PBEsol gives Ag₅CoSn₂ (R3m) a net magnetic moment of 0.12 μB/atom.
mBEEF predicts that Ru₃AgCu₂ (P3m1) (remark: doubtful: it includes the strain energy of another functional's geometry) has a formation energy of 0.31 eV/atom.
HISS predicts that α2-trititanium aluminide (+1.2% biaxial strain in the (10-10) plane) has an energy relative to the unstrained cell of 3.025 meV/atom and a mean in-plane stress, positive in tension of 2.869 GPa.
PBEsol gives Ru₄Nb₃C₆ (R3̄m) a volume of 11.2 Å³/atom.
rVV10 gives PbZnTe2 (R3m) (+1% biaxial strain in the (0001) plane) (remark: without LO-TO splitting) a highest zone-center phonon frequency of 185 cm-1.
PBEsol predicts that La₄Al₂O (I4/mmm) (on the lattice of La4In2O) has a density of states within about 0.2 eV of the Fermi level of 0.965 states/eV per atom, a shear modulus (Hill average) of 18.30 GPa, a Young's modulus (Hill average) of 48.57 GPa, an elastic constant C11 of 98.53 GPa, an elastic constant C12 of 30.58 GPa and an elastic constant C13 of 31.71 GPa.
PBEsol gives BaZrTi2O7 (C2) a formation energy of -3.23 eV/atom.
PBEsol predicts that Te₃MoO₁₂ (Pmmm) (on the lattice of W3MoO12) has a density of states within about 0.4 eV of the Fermi level of 0.300 states/eV per atom.
HSE03 predicts that YTiVIr₂ (I4̄m2) (remark: without LO-TO splitting) has a highest zone-center phonon frequency of 306 cm-1.
WC gives Ti3Sn (Pm-3m) (+2.4% biaxial strain in the (110) plane, other dimensions held) a density of states within about 0.2 eV of the Fermi level of 1.555 states/eV per atom and a mean Fermi velocity of 1.735 10⁵ m/s.
RPA@r2SCAN predicts that AgLaSe₂ (R3̄m) has a formation energy of -1.36 eV/atom.
r²SCAN gives AgCuZn4 (C2/m) a density of states within about 0.2 eV of the Fermi level of 0.199 states/eV per atom.
r²SCAN predicts that TiNb₂NiSi₄ (Pm) has a theoretical band gap of 0.00 eV.
LDA predicts that Mo3Pt2 (P63/mmc) has a density of states within about 0.2 eV of the Fermi level of 1.310 states/eV per atom.
M05-2X gives C₁₃H₁₇Br₂N₅O₂Pt (P1̄) a theoretical smallest direct gap of 5.994 eV.
LDA gives Ta₂Pt₂AlIn (P4̄m2) a mean electron effective mass of 0.17 m_e.